Formula & Symmetry & Case & Functional & Remark & Result & measured \\
\hline
Sr3BiO3Br3 & R3m, no. 160 & - & HSEsol & - & calculated band gap 5.22 eV & - \\
RbZnUTe3 & Cmcm, no. 63 & - & DFT (r2SCAN) & the magnetic order is undecided & net magnetic moment 0.50 μB per atom & - \\
NaRh6Zn4Sn & I4/mmm, no. 139 & - & DFT (r2SCAN) & - & density 9.98 g/cm³; cohesive energy 3.93 eV/atom; states at Fermi level 0.453 per eV per atom & - \\
Y3Pt6Al5 & Immm, no. 71 & - & DFT (r2SCAN) & - & density 10.37 g/cm³; energy above competing phases 114 meV/atom; states at Fermi level 0.44 per eV per atom & - \\
CsYHgSe3 & Cmcm, no. 63 & start: HSE06 & G0W0@HSE06 & - & least direct gap by G0W0 from HSE06 2.99 eV; excess of the least direct gap over the band gap by G0W0 from HSE06 0.00 eV & band gap = 2.54 eV (orthorhombic, single crystal, (001) face, measured on (001) crystal face) \\
BaHgInF7 & P1, no. 1 & - & hybrid DFT (HSE06) & - & net magnetic moment 0.00 μB per atom & - \\
CaHg2 & P6/mmm, no. 191 & - & the RPA on formation and cohesion (on PBEsol's orbitals) & - & cohesive energy by the RPA 1.22 eV per atom; formation energy by the RPA -0.49 eV per atom & CaHg2 (phase not stated): formation enthalpy = -169 kJ/mol (298 K, Knudsen effusion mass spectrometry) \\
Al3CrO6 & R3 & - & DFT (r2SCAN) & - & formation energy -3.07 eV per atom & - \\